Calculated properties

Calculations on rhombohedral FLaO with optB86b-vdW yield a density of 5.77 g/cm³ and an energy above competing phases of 105 meV/atom. In experiments on FLaO (CaF2 type, Fm-3m), the density is 6 g/cm³ (X-ray density from lattice constants, X-ray diffraction). With DFT-r2SCAN, we obtain for Ba2GeC3H2 (R-3m, no. 166) a density of 4.40 g/cm³, an energy above competing phases of 27 meV/atom, a cohesive energy of 4.83 eV/atom and a states at Fermi level of 0.17 per eV per atom. With r2SCAN+rVV10, we obtain for CdSb8As (R-3m) a density of 7.01 g/cm³, an energy above competing phases of 86 meV/atom, a cohesive energy of 2.62 eV/atom and a states at Fermi level of 0.51 per eV per atom. With DFT-r2SCAN, we obtain for Al2K2O7Sb2 (P-3m1, no. 164) a density of 3.64 g/cm³ and a cohesive energy of 4.94 eV/atom. With r2SCAN+rVV10, we obtain for Zn(OH)2 (P212121) a density of 3.21 g/cm³, an energy above competing phases of 8 meV/atom and a cohesive energy of 3.71 eV/atom. Experiment gives it a density of 3.082 g/cm³. With r2SCAN+rVV10, we obtain for BiIO6Te (P21, no. 4) a density of 7.00 g/cm³, an energy above competing phases of 73 meV/atom and a cohesive energy of 3.53 eV/atom. With r2SCAN+rVV10, we obtain for GaAlSb2 (P3m1) a density of 4.90 g/cm³, an energy above competing phases of 13 meV/atom and a cohesive energy of 3.30 eV/atom. With DFT-r2SCAN, we obtain for BaAg2 (P6/mmm) a density of 6.55 g/cm³, a cohesive energy of 2.88 eV/atom and a states at Fermi level of 0.35 per eV per atom. With r2SCAN+D4, we obtain for ScSiTe3 (R-3, no. 148) a density of 4.90 g/cm³ and an energy above competing phases of -47 meV/atom. With DFT-r2SCAN, we obtain for CdS2Sr (Pnma, no. 62) a density of 4.47 g/cm³ and a cohesive energy of 3.78 eV/atom. Calculations on BaNiP (P63/mmc, no. 194) with r2SCAN+rVV10 yield a density of 5.79 g/cm³, an energy above competing phases of 156 meV/atom, a cohesive energy of 4.43 eV/atom and a states at Fermi level of 0.73 per eV per atom. Calculations on CN4TiZr (P3m1, no. 156) with r2SCAN+rVV10 yield a density of 4.27 g/cm³, an energy above competing phases of 89 meV/atom and a cohesive energy of 6.57 eV/atom. With DFT-r2SCAN, we obtain for Cl3FRbSb (P21/m, no. 11) a density of 2.74 g/cm³, an energy above competing phases of 42 meV/atom and a cohesive energy of 3.10 eV/atom. With DFT-r2SCAN, we obtain for KO8ScW2 (P-3m1, no. 164) a density of 4.60 g/cm³, an energy above competing phases of 26 meV/atom and a cohesive energy of 6.32 eV/atom. With DFT-r2SCAN, we obtain for IrRhSc2 (Fm-3m, no. 225) a density of 9.66 g/cm³, an energy above competing phases of -6 meV/atom, a cohesive energy of 6.27 eV/atom and a states at Fermi level of 0.27 per eV per atom. Calculations on Fe2LaN3Sr (C2, no. 5) with DFT-r2SCAN yield a density of 5.40 g/cm³, an energy above competing phases of -12 meV/atom and a cohesive energy of 5.06 eV/atom. Calculations on BGeTa (Cmcm, no. 63) with DFT-r2SCAN yield a density of 11.77 g/cm³, a cohesive energy of 6.32 eV/atom and a states at Fermi level of 0.137 per eV per atom. Calculations on α-GaO4P (P3121, no. 152) with DFT-r2SCAN yield a density of 3.55 g/cm³, an energy above competing phases of -60 meV/atom and a cohesive energy of 5.24 eV/atom. Measurements on GaO4P (P3121) find a density of 3.567 g/cm³ (trigonal). With DFT-r2SCAN, we obtain for SrZrN2 (P4/nmm) a density of 5.05 g/cm³ and a cohesive energy of 5.83 eV/atom. Calculations on Cs3HPd (Pm-3m, no. 221) with DFT-r2SCAN yield a density of 4.35 g/cm³, an energy above competing phases of 152 meV/atom and a cohesive energy of 1.72 eV/atom. Calculations on MgNi2Y2 (Cmmm, no. 65) with DFT-PBE yield a density of 5.04 g/cm³, an energy above competing phases of -8 meV/atom, a cohesive energy of 4.26 eV/atom and a states at Fermi level of 0.78 per eV per atom. Calculations on AlGaLa (P-6m2, no. 187) with DFT (LDA) yield a density of 5.64 g/cm³ and a states at Fermi level of 0.61 per eV per atom. With DFT-PBE, we obtain for CaFe2P2 (I4/mmm) a density of 4.88 g/cm³, an energy above competing phases of -101 meV/atom, a cohesive energy of 4.60 eV/atom and a states at Fermi level of 0.38 per eV per atom. With DFT-r2SCAN, we obtain for Li3SiB3O8 (P2) a density of 2.83 g/cm³, an energy above competing phases of 32 meV/atom and a cohesive energy of 6.01 eV/atom.